Simulation summary

Mg2C in Fm-3m | r2SCAN | density ρ 2.53 g/cm^3 | energy relative to competing phases 161 meV per atom | cohesive energy (E$_{coh}$) 3.52 eV/atom [observed: density 2.503 g/cm³ (cubic)]
K2NaAgF6 in Fm-3m | r2SCAN | magnetic moment per atom 0.00 μB per atom
orthorhombic Ba$_{18}$Dy$_7$Ga$_5$O$_{36}$ in Amm2 | HSE06 (remark: 4f moments left out) | magnetic moment per atom 0.00 μB per atom
monoclinic KTiMnH$_7$ in C2/m | PBE | energy relative to competing phases 14 meV per atom